DFT results

NbNi3Ga2 (P4/mmm) by r²SCAN => calculated band gap 0.00 eV
Bi2MnScO6 (C2/c) by r2SCAN+U => elastic constant (C11) 179 GPa, elastic constant (C12) 45.2 GPa, elastic constant (C13) 80.1 GPa, elastic constant (C22) 131 GPa, elastic constant (C23) 40.6 GPa, elastic constant (C33) 264 GPa
FeU3(PO4)6 (R3) by r2SCAN+U => net moment 0.24 μB per atom
C13H14O2S2 (P-1) by r2SCAN+rVV10 shifted to the HSE06 gap => refractive index at 589 nm (nearly perpendicular to the bc plane) 1.82, refractive index at 589 nm (at 27° from c) 1.91, refractive index at 589 nm (at 13° from b) 2.05
BaAg2BiSb (P4/nmm) by r2SCAN+rVV10 => quadrupole coupling size (Bi) 624 MHz, highest NQR line (Bi) 104 MHz, field gradient Vzz (Sb) 4.40 ×10²¹ V/m², field gradient's asymmetry (Sb) 0.00, quadrupole coupling size (Sb) 57.8 MHz, highest NQR line (Sb) 17.3 MHz
tantala (Pbam) by r²SCAN => mean Bader charge (Ta) 3.00 e, mean Bader charge (O) -1.20 e
TiI2Cl (Cmcm) by r2SCAN+U+rVV10 => mean electron mass 3.60 electron masses
TiMn5Al4 (P4/mmm) by r²SCAN => magnetisation 1.18 T, spin polarisation at Fermi level -18 %
Rh4Pt8In (C2/m) by r²SCAN => energy of formation -0.12 eV per atom
Hf2ZrAu4Sn4 (I-42m) by r²SCAN => gap slope with pressure 8.1 meV/GPa, calculated gap slope with log volume -0.86 eV, calculated least direct gap slope with log volume -0.23 eV, hydrostatic bulk modulus 105 GPa
CsAgIn2Cl8 (R-3) by r2SCAN+rVV10 => field gradient Vzz (In) 1.16 ×10²¹ V/m², field gradient's asymmetry (In) 0.00, quadrupole coupling size (In) 21.6 MHz, highest NQR line (In) 3.61 MHz
Na3PaPu2Te6 (C2/m) by r2SCAN+rVV10 => calculated whole band gap of the insulating spin 2.24 eV
Ag2HP3O9 (P-1) by HSE06 => calculated least direct gap 3.99 eV, calculated band gap with spin-orbit coupling 3.90 eV
CaCu2P2 (P4/nmm) by r²SCAN => plasma frequency 4.58 eV, rms Fermi velocity 6.33 ×10⁵ m/s, resistivity times mean free path 16.3 ×10⁻¹⁶ Ω m², lowest plasma frequency 2.25 eV, highest plasma frequency 5.38 eV, resistivity times mean free path along best axis 12.1 ×10⁻¹⁶ Ω m²
Ti2FePtSb2 (I-42d) by r2SCAN shifted to the HSE06 gap => calculated onset above band gap 0.40 eV, onset of direct absorption at 10 per μm 2.12 eV, direct absorption at 589 nm 7.9 per μm, efficiency of an ideal solar cell 0.5 μm thick by direct absorption 19.1 %
GdHg (Pm-3m) by r²SCAN => plasma frequency 4.58 eV, rms Fermi velocity 5.65 ×10⁵ m/s, resistivity times mean free path 15.2 ×10⁻¹⁶ Ω m², spin polarisation of current -38 %
AgZn2Te3 (Cc) by HSE06 => calculated band gap with spin-orbit coupling 0.00 eV
Y4RhTe2S (P2/m) by r2SCAN+rVV10 => interband ε2 (0.5 eV) 35, interband ε2 (0.75 eV) 23, interband ε2 (1 eV) 9.6, interband ε2 (1.25 eV) 5.6, interband ε2 (1.5 eV) 3.8, interband ε2 (2 eV) 5.8
Zr3Ru4Zn (R-3m) by r²SCAN => resistivity times mean free path along worst axis 17.7 ×10⁻¹⁶ Ω m²
Bi2FeGaO6 (Cm) by r2SCAN+U => mean Bader charge (Bi) 1.94 e, mean Bader charge (Fe) 1.86 e, mean Bader charge (Ga) 1.96 e, mean Bader charge (O) -1.28 e
LaMnGeO5 (P-1) by HSE06 => calculated band gap 2.97 eV
Mg4NiIn (Immm) by r²SCAN => bulk modulus 49 GPa
ZnPdRh2O6 (Cmmm) by HSE06 => sizes of the largest moments within atomic spheres (Rh) 0.45 μB, sizes of the largest moments within atomic spheres (Pd) 0.18 μB
Ag5SbO5 (C2/m), Sb-121 Moessbauer spectrometry by r²SCAN => isomer shift against InSb (Sb) 7.24 mm/s, quadrupole coupling (Sb) -5.12 mm/s, field gradient Vzz (Sb) 11.7 ×10²¹ V/m², field gradient's asymmetry (Sb) 0.28
Hf3RuIr2 (Cmmm) by r²SCAN => calculated band gap 0.00 eV
Na2MoS4 (P21/m) by r2SCAN+rVV10 => field gradient Vzz (Mo) 2.52 ×10²¹ V/m², field gradient's asymmetry (Mo) 0.85, quadrupole coupling size (Mo) 1.34 MHz, highest NQR line (Mo) 0.364 MHz
C15 PrMg2 by r²SCAN => interband ε2 (0.5 eV) 94, interband ε2 (0.75 eV) 56, interband ε2 (1 eV) 44, interband ε2 (1.25 eV) 31, interband ε2 (1.5 eV) 19, interband ε2 (2 eV) 12
α-yttrium sulfide fluoride (P4/nmm) by r²SCAN => energy of formation -3.35 eV per atom
Ca4H5Si3B5O20 (P1) by r²SCAN => calculated band gap 6.30 eV
LaAuZn (Pnma) by r²SCAN => interband ε2 (0.5 eV) 112, interband ε2 (0.75 eV) 79, interband ε2 (1 eV) 46, interband ε2 (1.25 eV) 28, interband ε2 (1.5 eV) 19, interband ε2 (2 eV) 13
SrCuAu4Zn2 (R-3m) by r²SCAN (remark: metallic, and in good metals electrons carry most of the heat) => bulk over shear modulus 3.55, longitudinal sound speed 3.13 km/s, transverse sound speed 1.42 km/s, mean sound speed 1.60 km/s, Debye temperature 178 K, minimum lattice thermal conductivity 0.46 W/(m K)
Zn2CoWO6 (R3) by r2SCAN+U => elastic constant (C11) 279 GPa, elastic constant (C12) 140 GPa, elastic constant (C13) 102 GPa, elastic constant (C33) 239 GPa, elastic constant (C44) 58.1 GPa, elastic constant (C14) 8.6 GPa